Calculated properties

Within r²SCANh, GeV3O9 (space group P4/ncc, no. 130) is found to have a formation energy of -2.36 eV per atom.
Within Meep, on r²SCAN+U with the gap of HSE06, Cu2ScO4 (space group C2/c) is found to have a wire-grid extinction ratio at 193 nm of 15.7 dB and a wire-grid transmittance at 193 nm of 41 %.
ZnTe (space group F-43m) was studied in AMSET without the carriers' screening of phonons (r²SCAN's bands fitted to HSE06's, with spin-orbit coupling), where its conductivity with 10¹⁹ electrons per cm³ at 600 K by AMSET equals 266 S/cm and its mobility with 10¹⁹ electrons per cm³ at 600 K by AMSET equals 166 cm²/(V s).
Within r²SCAN+rVV10, CuCa2N2 (space group I4/mmm, no. 139) (remark: the magnetic order is undecided) is found to have a largest atomic moment of 0.26 μB, a magnetisation of 0.15 T, a size of the spin polarisation at Fermi level of 78 % and a lead of parallel spins over the best other order of 3 meV per magnetic atom.